## chalcopyrite-type zinc tin antimonide, (001) slab, outermost layer a half-occupied layer of Sb, subsurface ZnSn, from the bulk band edges
r2SCAN+rVV10 results
electron affinity: 4.39 eV